| crystal | symmetry | case | method | remark | result |
|---|---|---|---|---|---|
| Nb₆PtCu | Pm3̄ | - | r2SCAN meta-GGA | - | bulk modulus 197 GPa |
| MnPtBe₂ | Fm3̄m | (210)-oriented surface | r2SCAN meta-GGA | - | work function 4.34 eV |
| RbFe₂P₂ | I4/mmm | - | revTPSS | - | formation energy -0.43 eV per atom |
| Mn2Ni5Si | Pbam | neutral Mn vacancy | r2SCAN meta-GGA | - | change of the net moment by a vacancy -5.17 μB |
| Rb₂CdSnTe₄ | I4̄2m | - | an optimally tuned hybrid (PBE-based, with a spin-orbit correction) | - | computed excess of the least direct gap over the band gap, by the optimally tuned hybrid 0.53 eV |
| Ni2Zn13 | P-1 | - | r2SCAN meta-GGA | - | net magnetic moment 0.00 μB per atom |
| Mg₇HgZn₄O₁₂ | P3m1 | - | r2SCANh | - | volume 9.8 Å³ per atom |
| Dy2SeS | R3m | - | r2SCAN meta-GGA | - | formation energy -2.17 eV per atom |
| ScTe₂ | P3̄m1 | - | r2SCAN+rVV10 | - | formation energy -1.04 eV per atom |
| Ba₃Y₂O₆ | I4/mmm | - | HSE06 hybrid DFT | or more | electron mass in HSE06, in the heaviest direction 50 mₑ |
| Hf₃Al₃N | Fd3̄m | (311)-oriented surface | r2SCAN meta-GGA | - | surface energy 1.96 J/m² |
| CaPd₅As₂ | Immm | - | r2SCAN meta-GGA | - | density 8.57 g/cm³; energy above competing phases 33 meV/atom; cohesive energy 4.15 eV/atom; states at Fermi level 0.64 per eV per atom |
| Ag₄Bi₂O₅ | Pnna | species: Cu | HSE06 hybrid DFT | - | energy given off on taking up solid Cu 1.4 eV per Cu atom; mass that the first step takes up as Cu 6.8 % |
| PdTa₃S₆ | P6₃22 | NM calculation | r2SCAN+rVV10 | - | volume 17.8 Å³ per atom |
| Ti₂MoGe₆ | C222 | - | r2SCAN meta-GGA | - | bulk modulus 141 GPa |
| HgCd₅O₆ | C2/m | interstitial Cu (Cuᵢ) | r2SCAN meta-GGA | - | binding energy of one added Cu atom -1.61 eV; volume that one added Cu atom takes up 20.4 Å³; change of the cell's net moment with one Cu atom added 0.00 μB |
| Mn₆Ga₂C | P4/mmm | - | r2SCAN meta-GGA | - | largest atomic moment 3.84 μB; magnetisation 0.49 T; size of the spin polarisation at Fermi level 17 %; lead of parallel spins over the best other order -78 meV per magnetic atom |
| CaGeF6 | R-3 | - | HSE06 hybrid DFT | - | computed least direct gap 9.01 eV |
| Na₂Ag₄In₃ | P3̄m1 | (101̄0)-oriented surface, slab: large | BEEF-vdW, on RPBE's structures | relaxed again into space group C2/m, with a volume 11% larger than its try's | adsorption energy of Cl by BEEF-vdW -1.72 eV |
| BaCu₂Ga₂ | I4/mmm | - | r2SCAN meta-GGA | - | formation energy -0.27 eV per atom |
| CaAu₃Ga₃ | P2₁/m | - | r2SCAN meta-GGA | - | bulk modulus 86 GPa |
| Y₃TaN₄ | Cmmm | interstitial P (Pᵢ) | r2SCAN meta-GGA | - | volume that one added P atom takes up 31.9 Å³; change of the cell's net moment with one P atom added 0.00 μB |
| KLiTe₂ | I4̄m2 | - | r2SCAN+rVV10 | - | net magnetic moment 0.00 μB per atom |
| Bi2ZnO4 | C2/m | - | r2SCAN+rVV10 | - | elongation of the equilibrium shape 1.038; flatness of the equilibrium shape 1.53; share of the equilibrium shape on its main form of face 39 %; mean surface energy of the equilibrium shape 0.51 J/m²; formation energy of a 5 nm particle -1.313 eV per atom; sphericity of the equilibrium shape 0.84 |
| Ta₂Ga | I4/mcm | (312)-oriented surface | r2SCAN meta-GGA | - | work function 4.34 eV |
| Ir₄Si₅ | P2₁/m | - | r2SCAN+rVV10 | - | net magnetic moment 0.00 μB per atom |
| TaMnIr2 | P4/mmm | - | r2SCAN meta-GGA | - | formation energy -0.60 eV per atom |
| LuYO₂F₂ | R3m | - | r2SCAN+U ΔSCF, scaled to measurement | - | estimated energy of Ce³⁺'s lowest 4f-5d absorption 3.40 eV |
| Sn2Te2Se | Pnma | - | HSEsol | - | formation energy -0.25 eV per atom |
| Mg₃SeS₂ | P3̄m1 | - | r2SCAN+rVV10 | - | density 3.25 g/cm³; energy above competing phases 11 meV/atom; cohesive energy 4.00 eV/atom |
| Lu₂O₂(O₂) | C2/m | (111̄)-oriented surface, slab: large | the study of adsorption in HSE06+D4 (starting from r2SCAN's structures) | - | adsorption energy of OH by HSE06+D4 1.59 eV |
| Zr₆CoAl₂ | P6̄2m | - | r2SCAN meta-GGA | - | volume 20.2 Å³ per atom |